Computed values

Calculations on Mg_2 cluster adsorbed on Mo(110) (lowest-energy flat-lying configuration) with r2SCAN+rVV10 yield a shortest Mg-Mg distance within the cluster of 3.26 Å, a shortest distance to a surface Mo atom of 2.76 Å, a net Bader charge on the cluster of 2.16 e, a net Hirshfeld spin moment on the cluster of 0.0 μB and an adhesion energy against the free cluster frozen in this shape (positive if bound) of 4.59 eV.
With r2SCAN+rVV10, we obtain for a 3-atom Mg cluster on monolayer 1T-HfS2 (lowest heaped or upright form) a shortest Mg-Mg distance within the cluster of 2.94 Å, a shortest distance to a surface S atom of 2.53 Å, a net Hirshfeld spin moment on the cluster of 0.0 μB and an adhesion energy against the free cluster frozen in this shape (positive if bound) of 3.97 eV.
Calculations on Mg_5 on low-temperature (α) cristobalite SiO₂(101), 4.9 F·nm⁻² (lowest-energy flat-lying configuration) with r2SCAN+rVV10 (remark: the flat form may be barely stable, or a saddle; the flat form isn't level) yield a shortest Mg-Mg distance within the cluster of 3.17 Å, a shortest distance to a surface F atom of 3.35 Å, a net Bader charge on the cluster of 0.21 e, a net Hirshfeld spin moment on the cluster of 0.0 μB and an adhesion energy against the free cluster frozen in this shape (positive if bound) of 0.49 eV.